Simulation summary

YGaSnSi (space group P4/mmm), ε_biax = +1% in the (110) plane by HSE06 -> calculated band gap 0.0 eV